* Al5As3Sb2 [Imm2]: DFT (r2SCAN) theoretical density 3.952 g cm⁻³, ⟨dNN⟩ 2.499 Å, lattice parameter a 4.156 Å, lattice constant c 5.855 Å, average distance from the Al site to its 4 nearest neighbors 2.547 Å
* SrGaB2S2O4 [P-1]: DFT (r2SCAN) theoretical density 3.695 g cm⁻³, ⟨dNN⟩ 1.646 Å, lattice parameter a 5.008 Å, b 5.505 Å, lattice constant c 5.859 Å, average O nearest-neighbor distance 1.343 Å
* BaNi2SbAs [I4mm]: DFT (PBEsol) theoretical density 7.219 g cm⁻³, ⟨dNN⟩ 2.588 Å, lattice parameter a 4.253 Å, lattice constant c 11.48 Å, average distance from the Ni site to its 8 nearest neighbors 2.714 Å
* SrNbNO2 [Ima2]: DFT (r2SCAN) theoretical density 5.710 g cm⁻³, ⟨dNN⟩ 2.106 Å, lattice parameter a 5.705 Å, b 5.731 Å, lattice constant c 8.060 Å, average distance from the Nb site to its 6 nearest neighbors 2.041 Å
* LaSc2Cu [P4mm]: DFT (r2SCAN) theoretical density 4.984 g cm⁻³, ⟨dNN⟩ 2.990 Å, lattice parameter a 3.427 Å, lattice constant c 8.292 Å, average Sc-site bond length (first coordination sphere) 3.267 Å
* NbNiCu2 [P4mm]: DFT (r2SCAN) theoretical density 9.034 g cm⁻³, ⟨dNN⟩ 2.501 Å, lattice parameter a 2.753 Å, lattice constant c 6.761 Å, average distance from the Nb site to its 12 nearest neighbors 2.723 Å
* CdSn2I3Br3 [Cm]: rVV10 theoretical density 4.929 g cm⁻³, ⟨dNN⟩ 3.005 Å, lattice parameter a 15.17 Å, b 4.372 Å, lattice constant c 10.04 Å, β (conventional cell) 101.0 deg
* ZnPd5As [P4/mmm]: DFT (r2SCAN) theoretical density 10.38 g cm⁻³, ⟨dNN⟩ 2.566 Å, lattice parameter a 3.964 Å, lattice constant c 6.849 Å, average distance from the Zn site to its 12 nearest neighbors 2.772 Å